Simulation summary

rMS-RPBEl predicts that a neutral V_{As} center (site 2 of 2) in Al5As3Se3 (space group #6) (33-atom supercell, referenced to the pure elements) (remark: doubtful: it includes the strain energy of another functional's geometry) has a formation energy of 4.1 eV.
r2SCAN+D3(BJ) predicts that a neutral v_{Mo} center (next to 6 S) in MoVS3Se (space group #156) (36-atom supercell, referenced to the pure elements) has a formation energy of 6.5 eV.
hybrid DFT (HSE06) predicts that a neutral Cd vacancy in CdHg2ZnTe4 (space group P1) (32-atom cell, from the pure elements) (remark: doubtful: it includes the strain energy of another functional's geometry) has a formation energy of 3.0 eV.
r2SCAN+SOC gives a neutral C interstitial in Sc3HfAl8 (space group P3m1) (36-atom cell, from the pure elements) a formation energy of 1.5 eV.
SevenNet-0 (machine-learned potential) predicts that a neutral V_{Sn} center (site 2 of 3) in Ba2Au3Sn4Ge (space group #115) (30-atom supercell, referenced to the pure elements) has a formation energy of 0.8 eV.
MACE-MPA-0 (machine-learned potential) gives a neutral V_{Nb} center in Nb2RuIr9 (space group #123) (48-atom supercell, referenced to the pure elements) a formation energy of 3.8 eV.
DFT (PBEsol) gives a neutral V_{Mg} center in Mg2ScZn9 (space group #12) (36-atom supercell, referenced to the pure elements) a formation energy of 1.4 eV.
HSE06+D3(BJ) predicts that a neutral Mo-on-W antisite in WMoAs2Br2 (space group P3m1) (24-atom cell, from the pure elements) (remark: doubtful: it includes the strain energy of another functional's geometry) has a formation energy of -0.6 eV.
r2SCAN+SOC predicts that a neutral Ba_{i} center in Ba2MgZn3Ga4 (space group #115) (30-atom supercell, referenced to the pure elements) (remark: doubtful: it includes the strain energy of another functional's geometry) has a formation energy of 3.2 eV.
BEEF-vdW gives a neutral V_{Gd} center in GdCu4In (space group #216) (24-atom supercell, referenced to the pure elements) a formation energy of 2.4 eV.
rev-vdW-DF2 predicts that a neutral In-on-Sr antisite (12-fold site) in Sr9In3O2 (space group P-3m1) (28-atom cell, from the pure elements) has a formation energy of 0.7 eV.
MACE-MPA-0+D3(BJ) (machine-learned potential) gives a neutral V_{Co} center in LiZrCoGe (space group #216) (32-atom supercell, referenced to the pure elements) a formation energy of 1.7 eV.
SevenNet-l3i5 (machine-learned potential) gives a neutral P vacancy in K4AgAuP2 (space group C2/m) (32-atom cell, from the pure elements) a formation energy of 1.9 eV.
MACE-MPA-0 (machine-learned potential) predicts that a neutral Au-on-Bi antisite in InAu2Bi (space group Pmmn) (32-atom cell, from the pure elements) has a formation energy of 0.5 eV.
r2SCAN+rVV10 gives a neutral H interstitial in Ti3Cr2Si3 (space group P63/mcm) (32-atom cell, from the pure elements) a formation energy of -0.6 eV.
DFT (LDA) gives a neutral V_{Se} center (site 3 of 4) in SnGeSe4 (space group #7) (36-atom supercell, referenced to the pure elements) (remark: doubtful: it includes the strain energy of another functional's geometry) a formation energy of 1.2 eV.
BLYP gives a neutral Ba_{i} center in BaRuSbO6 (space group #149) (27-atom supercell, referenced to the pure elements) (remark: doubtful: it includes the strain energy of another functional's geometry) a formation energy of -2.8 eV.
DFT (PBEsol) gives a neutral Ca vacancy (site 2 of 2) in Ca3MgO4 (space group P4/mmm) (32-atom cell, from the pure elements) a formation energy of 8.8 eV.
r2SCAN+SOC gives a neutral V_{Zn} center in Ir2Zn2Ga (space group #127) (30-atom supercell, referenced to the pure elements) (remark: doubtful: it includes the strain energy of another functional's geometry) a formation energy of 1.5 eV.
hybrid DFT (HSE06) gives a neutral V_{Cr} center in La2CoCrO6 (space group #148) (40-atom supercell, referenced to the pure elements) (remark: doubtful: it includes the strain energy of another functional's geometry) a formation energy of 8.7 eV.
DFT (r2SCAN) gives a neutral Cu_{i} center in Cd2SnGeAs4 (space group #121) (32-atom supercell, referenced to the pure elements) a formation energy of 0.9 eV.
DFT (r2SCAN) predicts that a neutral Zn-on-Te antisite in Zn4S3Te (space group P-4m2) (32-atom cell, from the pure elements) (remark: doubtful: it includes the strain energy of another functional's geometry) has a formation energy of 2.7 eV.
BEEF-vdW predicts that a neutral Ni vacancy (next to 8 Al, 2 Ni and 2 Pt) in TiPtNi3Al5 (space group P1) (30-atom cell, from the pure elements) (remark: doubtful: it includes the strain energy of another functional's geometry) has a formation energy of 1.2 eV.
DFT (r2SCAN) predicts that a neutral V_{Pt} center in Ti3Pt4Si4 (space group #12) (33-atom supercell, referenced to the pure elements) has a formation energy of 2.1 eV.